[r2SCAN on HSE06 geometries] hexagonal GaN, (Mn_Ga–P_N) defect complex, charge 0, spin 2, about C3v symmetry, nucleus: Ga with 4 N at 1.92 to 1.96 Å, 3.25 Å from the atom with the most spin, mean of 6 alike: nuclear quadrupole coupling constant (NQCC) of gallium-69 = -7.26 MHz, Voronoi spin population of the atom = 0.012 electrons
[DD-PBE0 on HSE06 geometries] monoclinic Ga2O3, (C_O–Mg_Ga) defect complex, charge 0, spin 1/2, on the O site with 3 Ga at a mean 1.91 Å and the Ga site with 6 O at a mean 2.00 Å, about C1 symmetry, nucleus: Ga with 6 O at 1.89 to 2.09 Å, 4.47 Å from the atom with the most spin: nuclear quadrupole coupling constant (NQCC) of gallium-69 = -11.3 MHz, Voronoi spin population of the atom = 0.002 electrons